Simulation summary

r²SCAN gives the La-Ni-Zn compound La$_{2}$NiZn (space group Amm2, orthorhombic) (biaxially strained by +3% in the (001) plane, cell otherwise fixed) a lowest zone-center optical phonon frequency (negative if imaginary) of 31.44 cm⁻¹.

r2SCAN+D3(BJ) predicts that SnMoS$_{3}$Te (space group P3m1, trigonal) has a lowest zone-center optical phonon frequency (negative if imaginary) of 21.35 cm⁻¹.

PET-OMat-S+D3(BJ) (machine-learned potential) gives gallium aluminum nitride (Ga$_{2}$Al$_{5}$N$_{7}$) (space group R3m, rhombohedral) a lowest zone-center optical phonon frequency (negative if imaginary) of 85.26 cm⁻¹, a mean κ$_{lat}$ (T = 300 K) of 123.5 W/(m K), a basal-plane (⊥ c) lattice thermal conductivity at T = 300 K of 152.3 W/(m K), a c-axis lattice thermal conductivity at 300 K of 66.04 W/(m K) and a lattice thermal conductivity (κ$_{xx}$ + κ$_{yy}$ + κ$_{zz}$)/3 at 300 K with one isotope per element of 130.6 W/(m K).

PET-MAD-S 1.6+D3(BJ) (machine-learned potential) gives Kr (space group P6$_{3}$/mmc, hexagonal) (at 3 GPa) a lowest zone-center optical phonon frequency (negative if imaginary) of 46.27 cm⁻¹.